DFT results

Formula	System	Theory	Remark	Result
amorphous In-Ga-O with In:Ga = 1:5	O atom (bonded to 3 Ga; 3.68 Å from the defect) at interstitial H (charge +1; as a hydroxyl; nearest metals Ga at 2.4 Å, Ga at 2.5 Å, In at 2.5 Å, Ga at 2.7 Å and Ga at 3.3 Å)	DFT (r2SCAN)	not checked against measurements; a learned potential made the glass; without the cell's charged background, about 0.2 eV higher per unit of positive charge; with the core hole its sign may differ	initial-state O 1s core-level binding energy shift relative to the O average in the defect-free film 0.50 eV; initial-state O 1s core-level shift (CLS) from the same atom's binding energy in the pristine structure 0.15 eV
amorphous In-Zn-O with In:Zn = 5:1	O atom (bonded to 3 In; 3.36 Å from the defect) at interstitial H (charge -1; as a hydroxyl; nearest metals In at 2.5 Å, In at 2.5 Å, In at 2.6 Å, In at 2.9 Å and In at 2.9 Å)	DFT (r2SCAN)	not checked against measurements; a learned potential made the glass; the structure isn't a minimum in HSE06; it may ionize in a larger cell; metals trap two of the electrons, and in HSE06 such forms are almost never as stable as charge +1; includes a lasting rearrangement of the glass; without the cell's charged background, about 0.2 eV higher per unit of positive charge; with the core hole its sign may differ	initial-state O 1s core-level binding energy shift relative to the O average in the defect-free film -0.24 eV; initial-state O 1s core-level shift (CLS) from the same atom's binding energy in the pristine structure -0.28 eV
amorphous In-Ga-O with In:Ga = 2:1	O atom (bonded to 3 In; 3.83 Å from the defect) at interstitial H (charge -1; as H on metal; nearest metals Ga at 1.6 Å, In at 2.1 Å, In at 2.6 Å, In at 3.2 Å and In at 3.5 Å)	DFT (r2SCAN)	not checked against measurements; a learned potential made the glass; usually not the lowest form at this charge; without the cell's charged background, about 0.2 eV higher per unit of positive charge; with the core hole its sign may differ	initial-state O 1s core-level binding energy shift relative to the O average in the defect-free film 0.04 eV; initial-state O 1s core-level shift (CLS) from the same atom's binding energy in the pristine structure -0.14 eV
amorphous In-Ga-O with In:Ga = 1:1	O atom (bonded to 1 In and 2 Ga; 2.53 Å from the defect) at interstitial H (charge +1; as a hydroxyl; nearest metals In at 2.7 Å, In at 2.7 Å, In at 2.8 Å, Ga at 3.0 Å and Ga at 3.4 Å)	DFT (r2SCAN)	not checked against measurements; a learned potential made the glass; without the cell's charged background, about 0.2 eV higher per unit of positive charge; with the core hole its sign may differ	initial-state O 1s core-level binding energy shift relative to the O average in the defect-free film 0.46 eV; initial-state O 1s core-level shift (CLS) from the same atom's binding energy in the pristine structure 0.09 eV
amorphous In-Ga-O with In:Ga = 3:1	O atom (bonded to 2 In and 1 Ga; 3.07 Å from the defect) at interstitial H (charge -1; as H on metal; nearest metals In at 1.9 Å, In at 2.0 Å, Ga at 2.7 Å, In at 3.2 Å and In at 3.2 Å)	DFT (r2SCAN)	not checked against measurements; a learned potential made the glass; usually not the lowest form at this charge; includes a lasting rearrangement of the glass; without the cell's charged background, about 0.2 eV higher per unit of positive charge; with the core hole its sign may differ	initial-state O 1s core-level binding energy shift relative to the O average in the defect-free film 0.12 eV; initial-state O 1s core-level shift (CLS) from the same atom's binding energy in the pristine structure -0.07 eV
amorphous In-Zn oxide (In:Zn = 1:2)	O atom (bonded to 2 In and 2 Zn; 3.88 Å from the defect) at an O vacancy holding one H (charge -1; as H on metal; the missing O was bonded to 2 In and 2 Zn; nearest metals Zn at 1.9 Å, In at 2.1 Å, In at 2.3 Å, Zn at 2.7 Å and Zn at 3.2 Å)	DFT (r2SCAN)	not checked against measurements; a learned potential made the glass; it may ionize in a larger cell; metals trap two of the electrons, and in HSE06 such forms are almost never as stable as charge +1; without the cell's charged background, about 0.2 eV higher per unit of positive charge; with the core hole its sign may differ	initial-state O 1s core-level binding energy shift relative to the O average in the defect-free film 0.62 eV; initial-state O 1s core-level shift (CLS) from the same atom's binding energy in the pristine structure 0.03 eV
amorphous phase of In-Ga-Zn-O with 2:1:3 cation stoichiometry	O atom (bonded to 2 In and 2 Zn; 2.50 Å from the defect) at an O vacancy holding two H (charge +2; as one H on metal and a hydroxyl; the missing O was bonded to 4 In; nearest metals In at 2.2 Å, In at 2.2 Å, In at 2.5 Å, Zn at 3.0 Å and In at 3.1 Å)	DFT (r2SCAN)	not checked against measurements; a learned potential made the glass; includes a lasting rearrangement of the glass; without the cell's charged background, about 0.2 eV higher per unit of positive charge; with the core hole its sign may differ	initial-state O 1s core-level binding energy shift relative to the O average in the defect-free film 0.16 eV; initial-state O 1s core-level shift (CLS) from the same atom's binding energy in the pristine structure 0.36 eV
InGaZnO4 in a low-density amorphous state at 5.53 g/cm³	O atom (bonded to 1 In, 1 Ga and 1 Zn; to 1 In, 1 Ga and 2 Zn without the defect; 2.25 Å from the defect) at an O vacancy (charge +2; the missing O was bonded to 1 In, 1 Ga and 2 Zn; nearest metals Zn at 1.5 Å, Ga at 2.3 Å, In at 2.4 Å, Ga at 3.2 Å and Zn at 3.3 Å)	DFT (r2SCAN)	not checked against measurements; a learned potential made the glass; without the cell's charged background, about 0.2 eV higher per unit of positive charge; with the core hole its sign may differ	initial-state O 1s core-level binding energy shift relative to the O average in the defect-free film -0.22 eV; initial-state O 1s core-level shift (CLS) from the same atom's binding energy in the pristine structure 0.22 eV
amorphous Ga-Zn oxide (Ga:Zn = 1:5)	O atom (neighbours Ga at 1.82 Å (which has 4 O), Zn at 1.97 Å (4 O), Zn at 2.04 Å (4 O), Zn at 2.07 Å (4 O)), defect-free, quenched sample 5	DFT (r2SCAN)	not checked against measurements; a learned potential made the glass	initial-state O 1s core-level binding energy shift relative to the O average in the defect-free film 0.32 eV
amorphous In-Zn-O with In:Zn = 1:5	O atom (bonded to 4 Zn; 2.71 Å from the defect) at interstitial H (charge +1; as a hydroxyl; nearest metals Zn at 2.2 Å, Zn at 2.4 Å, Zn at 2.6 Å, Zn at 2.7 Å and In at 2.8 Å)	DFT (r2SCAN)	not checked against measurements; a learned potential made the glass; without the cell's charged background, about 0.2 eV higher per unit of positive charge; with the core hole its sign may differ	initial-state O 1s core-level binding energy shift relative to the O average in the defect-free film 0.19 eV; initial-state O 1s core-level shift (CLS) from the same atom's binding energy in the pristine structure -0.07 eV
amorphous In2O3	O atom (neighbours In at 2.06 Å (which has 4 O), In at 2.10 Å (5 O), In at 2.21 Å (6 O); 2.65 Å from the defect) at an O vacancy (charge +2; the missing O was bonded to 3 In; nearest metals In at 2.1 Å, In at 2.2 Å, In at 2.5 Å, In at 3.4 Å and In at 3.8 Å)	DFT (r2SCAN)	not checked against measurements; a learned potential made the glass; without the cell's charged background, about 0.2 eV higher per unit of positive charge; with the core hole its sign may differ	initial-state O 1s core-level binding energy shift relative to the O average in the defect-free film 0.39 eV; initial-state O 1s core-level shift (CLS) from the same atom's binding energy in the pristine structure 0.90 eV
amorphous phase of In-Ga-Zn-O with 4:1:1 cation stoichiometry	O atom (bonded to 4 In; 3.01 Å from the defect) (the lower in shift of 2 such) at an O vacancy with one H 2.9 Å away (charge -1; as H on metal; the missing O was bonded to 3 In and 1 Zn; the metals nearest to the vacant site are In at 1.9 Å, In at 2.1 Å, Zn at 2.2 Å, In at 2.2 Å and In at 3.6 Å)	DFT (r2SCAN)	not checked against measurements; a learned potential made the glass; it may ionize in a larger cell; metals trap two of the electrons, and in HSE06 such forms are almost never as stable as charge +1; without the cell's charged background, about 0.2 eV higher per unit of positive charge; with the core hole its sign may differ	initial-state O 1s core-level binding energy shift relative to the O average in the defect-free film -0.40 eV; initial-state O 1s core-level shift (CLS) from the same atom's binding energy in the pristine structure -0.07 eV